Computed values

PBE gives PO2 (space group R3m, no. 160) an E_form of -1.78 eV/atom. r²SCAN0 gives LiMgF3 (space group R-3c, no. 167) a total magnetic moment per atom of 0.00 μ_B/atom. r2SCAN gives CsCl-type TmAu (space group Pm-3m) (remark: 4f levels left out) a calculated energy band gap of 0.00 eV. HSE06 predicts that KGeON (space group Pca21, no. 29) has a calculated direct band gap of 4.47 eV. r²SCAN+U predicts that Pb2FeVO6 (space group P4mm) has an E_form of -1.77 eV/atom. r²SCAN+rVV10 gives YThBi (space group P4/nmm, no. 129) a compression modulus of 74 GPa. r2SCAN predicts that AlReO4 (space group P2/c, no. 13) has an E_form of -2.30 eV/atom. r²SCAN+U gives MgNiMnO4 (space group P4122, no. 91) (element: Mg) an energy above hull after full Mg removal of 166 meV per atom. r2SCAN predicts that BaRh4Ge4 (space group I422) (no spin) has a density ρ of 8.15 g/cm3, an atomisation energy per atom of 4.90 eV/atom and a DOS(E_F) of 0.439 per eV per atom. r²SCAN+U gives Li2VO2(PO4) (space group Pna21) (species: HF) a −ΔE_rxn for HF uptake of 1.01 eV per molecule and a first-step HF uptake by mass of 13.9 %. r2SCAN predicts that BiCuF6 (space group C2/m) has an E_form of -2.06 eV/atom. r2SCAN predicts that CaAuAl (space group Pnma, no. 62) has a mean atomic volume of 21.2 Å³ per atom. r2SCAN gives Na3Sc(BO3)2 (space group P-1, no. 2) an E_form of -2.67 eV/atom. r²SCAN+U predicts that tetragonal KMnF3 (space group I4/mcm, no. 140) has an E_form of -3.04 eV/atom. r²SCAN+U predicts that Ra3BaCo4O12 (space group P-6m2, no. 187) has an E_form of -1.91 eV/atom. PBE predicts that LiLaGe (space group P63mc, no. 186) has a density ρ of 5.13 g/cm3, a decomposition energy (negative if stable) of 17 meV per atom, an atomisation energy per atom of 3.86 eV/atom and a DOS(E_F) of 0.09 per eV per atom. r2SCAN gives Li5Ca3MnN6 (space group P21/m, no. 11) a density ρ of 2.75 g/cm3, a decomposition energy (negative if stable) of 13 meV per atom and an atomisation energy per atom of 3.84 eV/atom. r2SCAN gives LiNi4CuSi2 (space group P4/mmm) an E_form of -0.41 eV/atom. PBEsol+DMFT at 600 K with a fixed double counting, paramagnetic gives L12 MnNi3 (space group Pm-3m) (double counting: fixed, kelvin: 600) an E_g (DMFT, paramagnetic) of 0.0 eV, a largest long-lived local moment along one axis in paramagnetic DMFT of 3.4 μ_B and a largest DMFT instantaneous local moment m_inst along the spin quantisation axis of 3.61 μ_B. In experiments on MnNi3 (ordered fcc, Pm-3m), the band gap is 0 eV (metallic, no gap). HSE06 predicts that NaBaNiH3 (space group P63/mmc, no. 194) has a calculated energy band gap of 2.03 eV. r2SCAN gives Cd(CN)2 (space group P-3m1, no. 164) a total magnetic moment per atom of 0.00 μ_B/atom. r2SCAN gives V8W5Os7 (space group P4/mmm, no. 123) a total magnetic moment per atom of 0.00 μ_B/atom. r²SCAN+U gives MgFe2O3 (space group C2, no. 5) a total magnetic moment per atom of 0.00 μ_B/atom. r²SCAN+rVV10 predicts that BiCdO2I (space group P4/nmm, no. 129) has a total magnetic moment per atom of 0.00 μ_B/atom.